First-principles data

Q: What does DFT-r2SCAN give for a Zn atom (bonded to 4 O; 3.32 Å from the defect) at an O vacancy holding one H (charge +1; as H on metal; the missing O was bonded to 1 Ga and 2 Zn; nearest metals Zn at 2.1 Å, Ga at 2.2 Å, Zn at 2.5 Å, Zn at 3.3 Å and Ga at 3.8 Å) in low-density a-InGaZnO₄ (ρ = 5.53 g/cm³) (remark: not checked against measurements; a learned potential made the glass; includes a lasting rearrangement of the glass; without the cell's charged background, about 0.2 eV higher per unit of positive charge; with the core hole its sign may differ)?
A: The initial-state Zn 1s binding energy relative to the average for zinc in the defect-free film is -0.36 eV and the Zn 1s binding energy shift in the initial-state approximation, relative to the same atom without the defect is 0.04 eV.